First-principles data

PBEsol run on PbV2SnO6 (Fm-3m, #225) finished: ρ = 7.700 g/cm³, average nearest-neighbour interatomic distance = 2.077 Å, lattice constant a = 7.673 Å, average distance from the V site to its 6 nearest neighbors = 1.918 Å
PBEsol run on WCu (Pmma) finished: ρ = 15.08 g/cm³, average nearest-neighbour interatomic distance = 2.617 Å, lattice constant a = 4.339 Å, cell parameter along the b axis = 2.683 Å, lattice parameter c = 4.682 Å, average distance from the Cu site to its 12 nearest neighbors = 2.677 Å
r2SCAN run on AgSnN (P6_3mc, #186) finished: ρ = 8.101 g/cm³, average nearest-neighbour interatomic distance = 2.347 Å, lattice constant a = 3.278 Å, lattice parameter c = 10.60 Å, average distance from the Ag site to its 3 nearest neighbors = 2.747 Å
PBE run on Ga6As2PSb3 (P31m) finished: ρ = 5.076 g/cm³, average nearest-neighbour interatomic distance = 2.503 Å, lattice constant a = 7.258 Å, lattice parameter c = 6.916 Å, average distance from the Ga site to its 4 nearest neighbors = 2.578 Å
PBE run on Cu2SnGeO6 (R3, #146) finished: ρ = 6.265 g/cm³, average nearest-neighbour interatomic distance = 1.981 Å, lattice constant a = 5.215 Å, lattice parameter c = 13.99 Å, average distance from the Cu site to its first coordination shell = 2.094 Å
PBE run on Y3In2BN6 (P4mm, #99) finished: ρ = 6.058 g/cm³, average nearest-neighbour interatomic distance = 1.997 Å, lattice constant a = 3.517 Å, lattice parameter c = 13.10 Å, average distance from the B site to its 2 nearest neighbors = 1.502 Å
PBEsol run on SnO2 (I4/mmm, #139) finished: ρ = 2.836 g/cm³, average nearest-neighbour interatomic distance = 1.919 Å, lattice constant a = 10.63 Å, lattice parameter c = 6.249 Å, average distance from the Sn site to its 4 nearest neighbors = 1.922 Å [measured: SnO2 (P42/mnm): density 6.95 g/cm³ (298 K)]
rev-vdW-DF2 run on gamma-GeTe (Pnma) finished: ρ = 6.141 g/cm³, lattice constant a = 12.00 Å, cell parameter along the b axis = 4.213 Å, lattice parameter c = 4.282 Å [measured: GeTe (R3m): density 6.2 g/cm³ (approximate)]
PBE run on MnAsS (Pnma, #62) (remark: not the ground state) finished: ρ = 4.279 g/cm³, average nearest-neighbour interatomic distance = 2.396 Å, lattice constant a = 9.683 Å, cell parameter along the b axis = 3.759 Å, lattice parameter c = 6.905 Å, average distance from the Mn site to its 4 nearest neighbors = 2.398 Å
r2SCAN run on KLaZr2O6 (Pmm2, #25) finished: ρ = 5.334 g/cm³, average nearest-neighbour interatomic distance = 2.190 Å, lattice constant a = 4.114 Å, lattice parameter c = 4.147 Å, average distance from the Zr site to its 6 nearest neighbors = 2.086 Å
PBEsol run on Cd7Si (P4/mmm, #123), -0.5% uniaxial strain parallel to [001] finished: ρ = 8.278 g/cm³, average strain perpendicular to the loading direction = 0.144 %
PBE run on Hf3NbO8 (Amm2, #38) finished: ρ = 9.294 g/cm³, average nearest-neighbour interatomic distance = 2.054 Å, lattice constant a = 3.596 Å, cell parameter along the b axis = 7.191 Å, lattice parameter c = 10.45 Å, average distance from the Nb site to its 4 nearest neighbors = 2.037 Å
rev-vdW-DF2 run on Na2Co3F8 (R-3m) finished: ρ = 3.666 g/cm³, average nearest-neighbour interatomic distance = 2.077 Å, lattice constant a = 6.150 Å, lattice parameter c = 15.54 Å, average distance from the Na site to its 3 nearest neighbors = 2.260 Å
PBEsol run on SnZnO2 (P3m1, #156) finished: ρ = 6.071 g/cm³, average nearest-neighbour interatomic distance = 2.067 Å, lattice constant a = 3.298 Å, lattice parameter c = 18.82 Å, average distance from the Sn site to its 4 nearest neighbors = 2.328 Å
PBEsol run on Zn2SSe (R-3m, #166) finished: ρ = 5.882 g/cm³, average nearest-neighbour interatomic distance = 2.553 Å, lattice constant a = 3.629 Å, lattice parameter c = 17.95 Å, average distance from the Zn site to its 6 nearest neighbors = 2.575 Å
PBEsol run on CuO (F-43m, #216) finished: ρ = 5.906 g/cm³, average nearest-neighbour interatomic distance = 1.937 Å, lattice constant a = 4.472 Å, d_min(Cu–any atom) = 1.937 Å [measured: CuO (C2/c): density 6.5 g/cm³ (298 K)]
PBE run on Li2TiF6 (P42/mnm) finished: ρ = 2.894 g/cm³, average nearest-neighbour interatomic distance = 1.926 Å, lattice constant a = 4.719 Å, lattice parameter c = 9.059 Å, average distance from the Ti site to its 6 nearest neighbors = 1.891 Å [measured: a = 4.63 Å (trirutile)]
PBEsol run on GaAl2BP4 (Pmm2, #25) finished: ρ = 2.989 g/cm³, average nearest-neighbour interatomic distance = 2.241 Å, lattice constant a = 3.651 Å, cell parameter along the b axis = 3.668 Å, lattice parameter c = 10.72 Å, average distance from the P site to its first coordination shell = 2.265 Å
PBE+D3(BJ) run on SbB7P8 (Imm2, #44) finished: ρ = 2.822 g/cm³, average nearest-neighbour interatomic distance = 1.904 Å, lattice constant a = 3.331 Å, cell parameter along the b axis = 27.09 Å, lattice parameter c = 5.806 Å, average distance from the Sb site to its 3 nearest neighbors = 2.250 Å
PBEsol run on VNbO4 (Cmmm, #65) finished: ρ = 5.347 g/cm³, average nearest-neighbour interatomic distance = 1.969 Å, lattice constant a = 6.568 Å, cell parameter along the b axis = 6.662 Å, lattice parameter c = 2.950 Å, d_min(V–any atom) = 1.959 Å
r2SCAN run on MgHgZnTe3 (Cm, #8) finished: ρ = 5.737 g/cm³, average nearest-neighbour interatomic distance = 2.705 Å, lattice constant a = 14.95 Å, cell parameter along the b axis = 4.506 Å, lattice parameter c = 6.395 Å, β (conventional cell) = 115.2 deg
PBE run on HfPtSi (F-43m, #216) finished: ρ = 11.78 g/cm³, average nearest-neighbour interatomic distance = 2.640 Å, lattice constant a = 6.096 Å, average distance from the Hf site to its 4 nearest neighbors = 2.640 Å
PBEsol run on Hf5As5O2 (C2/m, #12) finished: ρ = 10.75 g/cm³, average nearest-neighbour interatomic distance = 2.379 Å, lattice constant a = 12.27 Å, cell parameter along the b axis = 3.451 Å, lattice parameter c = 9.635 Å, β (conventional cell) = 100.2 deg
PBE run on vacancy-ordered double perovskite Cs2SnCl6 (Fm-3m, #225), -1% biaxial strain parallel to (110) finished: ρ = 3.224 g/cm³, average nearest-neighbour interatomic distance = 2.765 Å, shortest Cs–neighbor distance in the first coordination shell = 3.772 Å, largest Cs–ligand distance in the first coordination shell = 3.837 Å, strain perpendicular to the (110) plane = 0.771 %